| Crystal | Space group | Case | Method | Remark | Principal component of A(¹⁷O) with the smallest absolute value [MHz] | ¹⁷O principal hyperfine coupling constant (middle by magnitude) [MHz] | ¹⁷O HFC principal value A_ii (greatest in magnitude) [MHz] | Core-polarization contribution to the ¹⁷O isotropic hyperfine coupling constant [MHz] |
|---|---|---|---|---|---|---|---|---|
| rutile GeO2 | P42/mnm, tetragonal | Fe(Ge) defect, charge 0, spin 1, about D2h symmetry, nucleus: O with 1 Fe at 1.87 Å and 2 Ge at 1.87 to 1.91 Å, 1.87 Å from the atom with the most spin, mean of 4 alike | HSE06 | - | 1.32 | 8.44 | -12.9 | 0.89 |
| θ-Al2O3 | C2/m, monoclinic | nearest-neighbor V(Al)–N(O) pair, charge +1, spin 1/2, on the Al site with 4 O at a mean 1.77 Å and the O site with 3 Al at a mean 1.83 Å, about C1 symmetry, nucleus: O with 3 Al at 1.74 to 1.90 Å, 2.63 Å from the atom with the most spin | HSE06 | - | -5.06 | -5.14 | -14.5 | 2.12 |
| monoclinic ZrO2 | P21/c | N on O's site next to interstitial F, charge -1, spin 1/2, on the O site with 3 Zr at a mean 2.09 Å, about C1 symmetry, nucleus: O with 4 Zr at 2.13 to 2.33 Å, 2.67 Å from the atom with the most spin | HSE06 | this charge is never the stable one | -9.28 | -9.43 | -20.9 | 2.80 |
| tetragonal HfSiO4 | I41/amd, tetragonal | nearest-neighbor H(i)–Al(Si) pair, charge +1, spin 1/2, about C1 symmetry, nucleus: O with 1 Si at 1.63 Å and 2 Hf at 2.11 to 2.31 Å, 2.83 Å from the atom with the most spin | HSE06 | - | 0.43 | 0.54 | -12.6 | 3.38 |
| wurtzite ZnO | P63mc | Os on Zn's site, charge +1, spin 3/2, about Cs symmetry, nucleus: O with 3 Zn at 2.00 to 2.03 Å and 1 Os at 2.09 Å, 2.09 Å from the atom with the most spin | HSE06 | the ground state is unsure | 2.02 | 3.28 | -4.87 | 0.94 |
| quartz (SiO2) | P3221, trigonal | nearest-neighbor Hf(Si)–Hf(Si) pair, charge -1, spin 1/2, about C1 symmetry, nucleus: O with 1 Si at 1.59 Å and 1 Hf at 1.95 Å, 1.95 Å from the atom with the most spin | HSE06 | - | -15.8 | -16.1 | -21.5 | 0.83 |
| cubic Y2O3 | Ia-3 | interstitial O next to interstitial O, charge +1, spin 1/2, about C1 symmetry, nucleus: O with 1 O at 1.32 Å and 3 Y at 2.33 to 2.64 Å, 1.32 Å from the atom with the most spin | HSE06 | - | 34.3 | 38.1 | -165 | 53.7 |
| orthorhombic Si2N2O | Cmc21, orthorhombic | substitutional vanadium impurity at the Si site, charge -1, spin 1, about C1 symmetry, nucleus: O with 1 Si at 1.59 Å and 1 V at 1.81 Å, 1.81 Å from the atom with the most spin | HSE06 | - | 2.88 | 4.73 | 6.32 | -0.01 |
| HfO2 | Pca21 | La on Hf's site, charge +2, spin 3/2, about C1 symmetry, nucleus: O with 2 Hf at 2.09 to 2.10 Å, 1 O at 2.26 Å and 1 La at 2.44 Å, 4.39 Å from the atom with the most spin | HSE06 | a lower, rearranged state exists; the ground state is unsure; the defect's images may have set the spin's place; the electron may be partly the host's own | 4.50 | 5.23 | -68.1 | 20.9 |
| ordered Hf0.5Zr0.5O2 | Pc, monoclinic | nearest-neighbor V(O)–Ga(Hf) pair, polar orthorhombic phase, Hf and Zr in alternate (001) planes, charge -2, spin 1/2, on the O site with 2 Hf and 1 Zr at a mean 2.11 Å, about C1 symmetry, nucleus: O with 2 Zr at 2.10 to 2.15 Å and 1 Hf at 2.14 Å, 4.08 Å from the atom with the most spin | HSE06 | - | -11.4 | -11.6 | -16.7 | 1.16 |
| zircon (ZrSiO4) | - | nearest-neighbor H(i)–La(Zr) pair, charge -1, spin 1/2, about C1 symmetry, nucleus: O with 1 Si at 1.61 Å and 2 Zr at 2.20 to 2.22 Å, 2.22 Å from the atom with the most spin | HSE06 | this charge is never the stable one | 2.57 | 7.47 | 7.93 | 0.53 |
| bixbyite In2O3 | - | nearest-neighbor Ti(In)–N(O) pair, charge +3, spin 1/2, on the In site with 6 O at a mean 2.19 Å, about C1 symmetry, nucleus: O with 4 In at 2.09 to 2.30 Å, 3.24 Å from the atom with the most spin | HSE06 | - | -0.39 | -0.50 | -6.49 | 1.57 |
| cubic MgO | Fm-3m, cubic | nearest-neighbor Sc(Mg)–Ga(Mg) pair, charge +1, spin 1/2, about C2v symmetry, nucleus: O with 5 Mg at 2.07 to 2.13 Å and 1 Ga at 2.17 Å, 2.17 Å from the atom with the most spin, mean of 2 alike | HSE06 | this charge is never the stable one | -107 | -107 | -143 | 7.72 |